| Formula | Space group | System | Functional | Remark | Result |
|---|---|---|---|---|---|
| α-quartz silica | - | nearest-neighbor Sn_Si–Zr_Si pair, charge +1, spin 1/2, about C1 symmetry, nucleus: Zr with 6 O at 1.89 to 2.74 Å, part of the defect, 2.33 Å from the atom with the most spin | HSE06 | the isotropic part is numerically unsure by about 3 MHz; the isotropic part lacks core polarization | smallest-magnitude principal value of the ⁹¹Zr hyperfine tensor 11.9 MHz; ⁹¹Zr principal hyperfine coupling constant of intermediate magnitude 12.1 MHz; largest-magnitude principal value of the ⁹¹Zr hyperfine tensor 12.6 MHz |
| MgO | Fm-3m | Ga on Mg's site, charge 0, spin 1/2, about Oh symmetry, nucleus: Mg with 6 O at 2.10 Å, 5.95 Å from the atom with the most spin, mean of 12 alike | DD-PBE0 on HSE06 geometries | this charge is never the stable one | ²⁵Mg nuclear quadrupole coupling constant -0.16 MHz; ∫(ρ↑ − ρ↓) dV over the atom's Voronoi cell 0.001 electrons |
| copper substituting for indium near the interface of amorphous HfO2 on amorphous In3GaZn2O8 | - | 6-coordinated site (all O) in amorphous In3GaZn2O8, 0.6 Å away from interface 2 | r2SCAN | one site in one model; the glass itself may hold the carrier; not converged with the cell's size | thermodynamic transition level ε(0/-1) relative to the valence band maximum of amorphous In3GaZn2O8 0.89 eV |
| cleavage of the Si–O bond in Si(CH3)2(OH)-OSi(OH)3, a molecular model of low-k organosilicate glass, by the H2F3⁻ ion in water | - | 1 M etchant, 3 more waters treated explicitly, associative channel | ωB97M-V/SMD//B3LYP-D4 | this method missed its lab check; the change with temperature is unreliable | Δ‡G at 80 °C (greatest increase from the reactants or any preceding local minimum) 73.5 kJ mol⁻¹; decadic logarithm of the Eyring–Polanyi rate per bond in s⁻¹ at 80 °C with etchant at 1 mol dm⁻³ 2.0 |
| Ge(001) 2×1 surface without co-adsorbates | - | reaction SiH2Cl* → SiHCl* + H* (decomposition of an adsorbed fragment; the group's H moves to a surface Ge atom that is bonded to its site, and its Si atom bonds to a surface Ge atom that is bonded to its site) at neighbouring atoms of two dimers in one row (Ge-SiH2Cl and Ge-Cl), surface supercell of 2.56 nm² | rev-vdW-DF2//r2SCAN+rVV10 | r2SCAN+rVV10 missed its lab check on barriers; a state with two lone dangling bonds may have a lower, spin-polarized form; the reference surface relaxed to a lower form | E_a 0.76 eV |
| bixbyite In2O3 | Ia-3 | Mo on In's site next to Si on In's site, charge +2, spin 1, on the In site with 6 O at a mean 2.19 Å and the In site with 6 O at a mean 2.19 Å, about C1 symmetry, nucleus: Si with 4 O at 1.68 to 1.70 Å, part of the defect, 3.38 Å from the atom with the most spin | HSE06 | - | ∫(ρ↑ − ρ↓) dV over the atom's Voronoi cell 0.002 electrons; s-orbital spin population in the atom's PAW sphere 0.001 electrons; l = 1 component of the spin population in the atom's PAW sphere 0.001 electrons |
| a-InGaZnO (In:Ga:Zn = 2:1:1) | - | hydroxyl's H at interstitial H (charge +1) | LAK on r2SCAN geometries | such values missed their lab check, which had only other elements; a learned potential made the glass; some sites aren't minima in HSE06; some sites include a lasting rearrangement of the glass | unsigned quadrupolar coupling C_Q of the ²H nucleus, average of 33 sites 0.232 MHz; smallest absolute ²H quadrupole coupling constant C_Q among 33 sites 0.137 MHz; ²H nuclear quadrupole coupling constant C_Q (absolute value, maximum over 33 sites) 0.300 MHz; ²H NQCC (C_Q) magnitude scatter (1σ, N = 33 sites) 0.049 MHz; absolute ²H quadrupole coupling constant C_Q, averaged over the 7 sites where the attached O is coordinated by 2 In and 1 Zn 0.233 MHz; mean ²H abs(C_Q), 8 sites whose O is bonded to 3 In 0.256 MHz |
| isolated Co adatom on clean wurtzite ZnO(10-10) | - | - | PBEsol | the same calculation in r2SCAN+rVV10 missed its lab check on barriers; functionals disagree on its spin | E_a for hopping along the fast-diffusion direction 0.767 eV; hopping diffusion barrier E_hop along the next-easiest direction after the easiest 1.770 eV |
| cubic MgAl2O4 (magnesium aluminate) | Fd-3m | spinel-type structure, tensile loading in the [100] direction, remaining stresses relaxed to zero | r2SCAN | past the first instability in r2SCAN | minimum eigenvalue of the acoustic tensor at 17.5% tensile strain 20.9 GPa; minimum eigenvalue of the acoustic tensor at 20% tensile strain 15.8 GPa |
| Ge–Si oxidation by H2O2(aq) in SiGe modeled as the GeH2F-SiH3 cluster | - | extra explicit H2O: 3, etchant: 1 mol/L, path: alternative to lowest found, mechanism: multistep oxidation | ωB97M-V/SMD//B3LYP-D4 | this method missed its lab check; ωB97M-V's barriers for Ge and SiGe are far above those from measured etch rates | Δ‡G at 25 °C (greatest increase from the reactants or any preceding local minimum) 109.5 kJ mol⁻¹ |
| wurtzite AlN | P63mc | S on N's site next to a vacancy of Al, charge +1, spin 3/2, about Cs symmetry, nucleus: Al with 4 N at 1.88 to 1.90 Å, 1.9 Å from the atom with the most spin, mean of 2 alike | r2SCAN on HSE06 geometries | the ground state is unsure; the isotropic part lacks core polarization | isotropic component of the aluminum-27 hyperfine interaction -8.71 MHz; ²⁷Al anisotropic hyperfine constant b (A∥ = a + 2b) 0.33 MHz |
| amorphous Ga-Zn-O with Ga:Zn = 1:1 | - | O atom (bonded to 1 Ga and 3 Zn; 2.52 Å from the defect) at an O vacancy (charge +2; the missing O was bonded to 1 Ga and 3 Zn; nearest metals Ga at 2.1 Å, Zn at 2.2 Å, Zn at 2.3 Å, Zn at 2.4 Å and Zn at 3.7 Å) | r2SCAN | not checked against measurements; a learned potential made the glass; without the cell's charged background, about 0.2 eV higher per unit of positive charge; with the core hole its sign may differ | initial-state O 1s core-level binding energy shift relative to the O average in the defect-free film 1.32 eV; O 1s binding energy shift without final-state effects, relative to the same atom in the absence of the defect 1.23 eV |
| Sc/W-codoped HfO2 in the antipolar Pbca phase, 12.5 cation% Sc and 6.25 cation% W | - | zero stress, one Hf26Sc4W2O64 special quasirandom structure (SQS) | r2SCAN+rVV10 | - | effective coordination number of oxygen 3.4; mean bond length of oxygen atoms 2.114 angstrom |
| hexagonal AlTa2C | P63/mmc | Rh_i center | optB86b-vdW on r2SCAN geometries | not checked against measurements | Rh defect formation energy (reference: elemental bulk Rh) 0.30 eV |
| bare Mo(110) | - | band of the rock of CH3 bonded to three Mo (mixed with the symmetric Mo-C stretch of CH3 bonded to three Mo; the lower in wavenumber of 2 such; one mode per cell) at the reacting site after the step NMe2* → NMe* + CH3* (earlier: NMe2 is adsorbed alone), 1.1 nm² cell | rev-vdW-DF2 | not checked against measurements; the product may have lower forms | IR intensity per cell from the dynamic dipole normal to the surface 0.0 km/mol |
| H-covered InN(000-1) | - | reaction AlCH3(g) → AlCH3* (adsorption of a growth species), H on three top atoms in four, 1.30 nm² cell | rev-vdW-DF2//r2SCAN+rVV10 | not checked against measurements; a bond of the slab itself opens | adsorption energy E_ads (negative if bound) -2.52 eV |